With PBEsol on r2SCAN geometries, we obtain for one impact of a neutral 50 eV Ar atom on F/Si(100) at a coverage of 13.5 atoms/nm² (starting from the clean p(2×2) buckled-dimer surface) (incident at 75° from the normal, on a line that passes 1.42 Å from F 0.9 Å above the top and 1.69 Å from F 0.3 Å above the top, slab at 0 K, at the moment of the greatest force on the projectile) (remark: not checked against measurements; one trajectory, not a mean) a P.E. w.r.t. the resting slab and a non-interacting projectile of 3.92 eV. With HSE06 on r2SCAN geometries, we obtain for a Ga atom (bonded to 4 O; 2.78 Å from the defect) at interstitial H (charge -1; as a hydroxyl; nearest metals Zn at 2.6 Å, Zn at 2.6 Å, In at 2.7 Å, Ga at 2.8 Å and Ga at 3.1 Å) in a-InGaZnO4 (low density, 4.75 g/cc) (remark: such values missed their lab check; a learned potential made the glass; metals trap two of the electrons, and in HSE06 such forms are almost never as stable as charge +1) a ⁷¹Ga quadrupolar coupling constant C_Q of 13.5 MHz. With GGA-PBEsol, we obtain for strontium- and zirconium-codoped wurtzite AlN, with 25% and 25% of cation sites occupied, respectively (stress-free, one quasi-random Al24Sr12Zr12N48 cell, single domain) (remark: not checked against measurements) a stiffness tensor element c11 of 195 GPa, a stiffness tensor element c12 of 111 GPa, a stiffness tensor element c13 of 95 GPa, a stiffness tensor element c33 of 129 GPa and a stiffness tensor element c44 of 60 GPa. With optB88-vdW//rev-vdW-DF2, we obtain for the reaction CCHCHCHCC* + O* → CCCHCHCC* + OH* on the Mo(111) surface (remark: the same calculation in rev-vdW-DF2 missed its lab check) a ΔE‡ from the separately adsorbed reactants of 1.52 eV. Calculations on gaseous RuO2F2⁻ (doublet, anion of: difluorodioxoruthenium) with ωB97X-D3(BJ) yield a vibrational zero-point energy of 0.247 eV, a lowest vibrational frequency in the harmonic approximation of 109 cm^-1 and a largest harmonic wavenumber of 993 cm^-1. With r2SCAN ΔSCF on HSE06 geometries, we obtain for a Si atom (bonded to 1 O at 1.64 Å, 1 F at 1.66 Å and 2 Si at 2.33 Å; bonded to the added F; 1.3 Å into the Si from the interface) at a regular Si-Si bond with added F (charge +1; 1.2 Å into the Si from the interface) in a stack of N-incorporated SiO2 on Si(001) (remark: atoms' shifts narrowly missed their lab check; one small model of the interface; the frozen core made Si's shifts 12% too large in test molecules) a Si 2p binding energy shift with respect to the average in the interior of defect-free silicon of 2.70 eV. With r²SCAN, we obtain for the 180° domain wall on (110) in polar orthorhombic (Pca21) HfO2 (a twin that exchanges a and b, by the operation (b,-a,-c)) (remark: not checked against measurements; the cell's two walls differ) a domain wall energy density of 539.4 mJ/m² and a DW motion barrier for a uniform one-step displacement of the whole wall, O confined to its cation tetrahedron of 130.3 mJ/m². With r2SCAN-D4//ωB97X-D3(BJ), we obtain for dissociative ionization of gas-phase TaOF2 by electron impact to give TaOF⁺ + F + 2e⁻ (remark: not checked against measurements) a thermochemical threshold at 0 K of 14.90 eV. Calculations on Zr_W+V_Se defect complex in free-standing 2H-WSe2 single layer with rev-vdW-DF2 (remark: such values missed their lab check) yield an ε(+1/0) − Ev of -0.28 eV, an Ec − ε(+1/0) of 1.88 eV, an ε(+1/0) − E_vac of -5.59 eV, an ε(0/-1) − Ev of 0.48 eV, an Ec − ε(0/-1) of 1.12 eV and an ε(0/-1) − E_vac of -4.84 eV. Calculations on gaseous CuMe (name: methylcopper) with ωB97M-V without VV10//ωB97X-D3(BJ) yield a permanent electric dipole moment of 2.22 D. Calculations on I at a vacancy trap site in tungsten [#229] (I next to 14 W, including the vacancy's formation, I taken from HI with release of H2) with PBEsol on rescaled r2SCAN geometries (remark: not checked against measurements) yield an energy of solution ΔE_sol (ZPE not included) of 4.38 eV and an E_sol incl. r2SCAN ZPE of 4.40 eV. Calculations on the gas-phase dissociation ZnMe(SiMe3)⁻ → Zn(SiMe3)⁻ + CH3 with ωB97M-V//ωB97X-D3(BJ) (remark: not checked against measurements; the ion is at best metastable) yield a ΔE_diss(0 K) of 1.85 eV.